Computed values

We ran r²SCAN+rVV10 on a surface Ti atom (bonded to 5 N, and to Si of the adsorbate; 0.1 Å below the adsorbate-free surface's top heavy atom) beside reacted SiI4 (split into I3Si (on Ti) and I (on Ti)) on clean TiN(100) surface (surface concentration Γ = 0.86 nm⁻²) (remark: other products may be lower) and found that its distance from Ti to its nearest bonded N neighbour is 2.08 Å, its maximum Ti–N bond length is 2.15 Å and its d(Ti–Si_ads) is 2.62 Å.